{"formula": "a 3-layer stack of MoS2 in AbA BcB AbA stacking", "case": "sites lettered from the bottom, anions in capitals, doped by two symmetric gates, carriers at 300 K, atoms held fixed", "xc": "r2SCAN+rVV10", "remark": "not checked against measurements", "fraction of the 2DHG in layer 1 from the bottom at sheet density ps = 3×10¹³ cm⁻²": 0.23, "fraction of the 2DHG in layer 2 from the bottom at sheet density ps = 3×10¹³ cm⁻²": 0.53, "fraction of the 2DHG in layer 3 from the bottom at sheet density ps = 3×10¹³ cm⁻²": 0.23, "fraction of the 2DHG in layer 1 from the bottom at sheet density ps = 1×10¹³ cm⁻²": 0.21, "fraction of the 2DHG in layer 2 from the bottom at sheet density ps = 1×10¹³ cm⁻²": 0.58, "fraction of the 2DHG in layer 3 from the bottom at sheet density ps = 1×10¹³ cm⁻²": 0.21}